Within LDA, Rh2Au3 (space group I4/mmm) (remark: doubtful: it includes the strain energy of another functional's geometry) is found to have a formation energy from the elements of 0.22 eV atom⁻¹. K2CdThTe2S2 (space group P2/m) was studied in r²SCAN, where its formation energy from the elements equals -1.44 eV atom⁻¹. Lu3GaC2F4 (space group Cm) was studied in PET-MAD-S 1.6 (machine-learned potential), where its formation energy from the elements equals -2.35 eV atom⁻¹. Within r²SCAN, Li6Br2I3Cl (space group P1) is found to have a formation energy from the elements of -1.70 eV atom⁻¹. Pb4ZnS3Se2 (space group I4mm) was studied in PET-OMat-S (machine-learned potential), where its formation energy from the elements equals -0.49 eV atom⁻¹. BaSr2Zr3O9 (space group P4/mmm) was studied in LDA (remark: doubtful: it includes the strain energy of another functional's geometry), where its formation energy from the elements equals -3.65 eV atom⁻¹. Within HSE, HfCo3Al2 (space group P4/mmm) is found to have a formation energy from the elements of -0.27 eV atom⁻¹. MoW2Co (space group Ama2) was studied in MS1, where its formation energy from the elements equals 0.12 eV atom⁻¹. Zr4ZnSn (space group I422) was studied in SCAN (remark: doubtful: it includes the strain energy of another functional's geometry), where its formation energy from the elements equals -0.40 eV atom⁻¹. Within LDA, Sn4PbSe5 (space group I4/m) is found to have a formation energy from the elements of -0.46 eV atom⁻¹. Within GGA-PBEsol, Mo3PdSe8 (space group R-3) is found to have a formation energy from the elements of -0.26 eV atom⁻¹. Within AM05, Ni6GeSi2 (space group P-6) is found to have a formation energy from the elements of -0.57 eV atom⁻¹. RuB (space group P6_3/mmc) was studied in HSE, where its formation energy from the elements equals -0.24 eV atom⁻¹. Within SevenNet-l3i5 (machine-learned potential), Rb5AuO2Te (space group P4/mmm) is found to have a formation energy from the elements of -1.05 eV atom⁻¹. Sr2Ru4Si2AsP (space group Amm2) was studied in LAK, where its formation energy from the elements equals -0.80 eV atom⁻¹. Within rMS-RPBEl, TiVCSi (space group P-3m1) is found to have a formation energy from the elements of -0.69 eV atom⁻¹. Within HSE, Cs2Li2MgZnS4 (space group C222) is found to have a formation energy from the elements of -1.39 eV atom⁻¹. Within HSE, Mo3RhPt2 (space group P4/mmm) (remark: doubtful: it includes the strain energy of another functional's geometry) is found to have a formation energy from the elements of -0.27 eV atom⁻¹. Within PET-OMAD-S (machine-learned potential), Na2CuSbS4 (space group I-42m) is found to have a formation energy from the elements of -0.53 eV atom⁻¹. Within SevenNet-0 (machine-learned potential), AgZn2BO4 (space group I-42m) is found to have a formation energy from the elements of -1.48 eV atom⁻¹. Within MS0, Na2MgZrSe4 (space group P2/m) is found to have a formation energy from the elements of -1.40 eV atom⁻¹. Within BLYP, LaHTe2 (space group P2_1/m) is found to have a formation energy from the elements of -0.99 eV atom⁻¹. Cu3Al (space group Pmm2) was studied in GGA-PBEsol, where its formation energy from the elements equals -0.16 eV atom⁻¹. In the lab, Cu3Al (phase not stated) shows a formation enthalpy of -16.8 kcal/mol (298 K). Within LDA, TiRhPtAl (space group I-4m2) (remark: doubtful: it includes the strain energy of another functional's geometry) is found to have a formation energy from the elements of -1.01 eV atom⁻¹.